Simulation summary

the Fe-Ir-Ni compound Fe₄Ir₃Ni in #139 was studied in DFT-PBEsol (remark: not the ground state), where its mean density of states in a window of roughly ±0.2 eV centred on EF equals 1.168 states/eV per atom, its electron spin polarization in an energy window around EF equals 20.98 % and its maximum spin magnetic moment on a single atom equals 2.141 μB.
Ba₂GeS₃ in #15 (on the lattice of Sr2GeS3) was studied in SOGGA, where its calculated Eg equals 1.4 eV.